## InAlBP₃ (P3m1, No. 156), sulfur on the phosphorus site (S_P) (next to 1 B), substituted fraction x = 1/27
SevenNet-l3i5 (machine-learned potential) results
substitution energy: -0.72 eV

## RbMg₄Sb₃ (R-3m, No. 166), neutral antimony vacancy (V_Sb) (8-fold site), cell size N_atoms = 32
PBEsol results
calculated HOMO-LUMO gap: 0.000 eV

## ScHfPtPd (F-43m, No. 216), neutral antisite scandium on the hafnium sublattice (Sc_Hf), 32-atom supercell, referenced to the pure elements
PBEsol results
remark: doubtful
E_form: -0.63 eV

## TiPdNiAl (F-43m, No. 216), neutral nickel vacancy (V_Ni), 32-atom supercell, referenced to the pure elements
r2SCAN results
E_form: 1.18 eV

## NiCu (P6₃/mmc, No. 194)
EAM (force field) results
volume: 11.4 A^3/atom

## HgGa₄As₄S (11-20) surface (R3m, No. 160), t_film = 6.0 Å
HSE06 results
conduction band minimum below the vacuum level: 4.40 eV

## Nb3CrAl2C2 (P3m1), neutral C vacancy (next to 6 Nb), 32-atom cell, from the pure elements
PET-MAD-S 1.6 (machine-learned potential) results
E_form: 2.38 eV

## Cd₃S₂Te (100) surface (Imm2, No. 44), t_film = 6.4 Å
PBEsol results
E_surf: 0.37 J/m²

## Y₂Sc₄Sn₃O₂ (101) surface (I4/mmm, No. 139), t_film = 4.3 Å
HSE06 results
remark: doubtful: it includes the strain energy of another functional's geometry
E_surf: 1.16 J/m²

## Mg₈In₃ (100) surface (C2/m, No. 12), t_film = 14.4 Å
PBEsol results
work function: 3.67 eV

## Rh₅Sn (010) surface (C2/m, No. 12), t_film = 7.8 Å
LDA results
work function: 5.28 eV

## CdPbTa₂O₇ (Imma, No. 74)
MACE-MPA-0+D3(BJ) (machine-learned potential) results
arithmetic mean of the Voigt and Reuss shear moduli: 84.59 GPa
modulus of elasticity (Hill average): 217.4 GPa
highest zone-center phonon frequency of the computed cell: 878.9 cm^-1
energy of mixing ΔE_mix (reference states: Pb₂Ta₂O₇ and Cd₂Ta₂O₇, both in space group Fd-3m): -20.73 meV atom⁻¹
VRH Poisson's ratio: 0.285
polycrystalline P-wave velocity: 5.649 km s⁻¹

## Fe₅B₂Ge (I4/mcm, No. 140)
PBEsol+DMFT results
maximum PM-phase persistent d-shell moment: 1.338 Bohr magnetons
maximum instantaneous local moment of a d shell: 2.111 Bohr magnetons
ratio of the quasiparticle effective mass to the band mass: 2.899

## Ba₂LaAu (110) surface (P4mm, No. 99), t_film = 8.3 Å
HSEsol+SOC results
density of states within about 0.2 eV of the Fermi energy: 1.106 states/eV per atom

## Mg₃Zn₄S₂Se₅ (R3m, No. 160), neutral magnesium vacancy (V_Mg) (next to 3 S and 1 Se), cell size N_atoms = 42
r2SCAN results
remark: doubtful: the moment doesn't fit the electron count, so bands are partly filled on this k-mesh
total spin magnetic moment of the cell: 1.767 Bohr magnetons
maximum atom-resolved spin moment: 0.357 Bohr magnetons

## FePd5, (010) film, about 11 Å thick, with Cu for the outermost Pd
HSE03 results
density of states within about 0.2 eV of the Fermi energy: 0.294 states/eV per atom
spin polarisation of the electronic states near the Fermi level: -22.14 %
maximum atom-resolved spin moment: 3.545 Bohr magnetons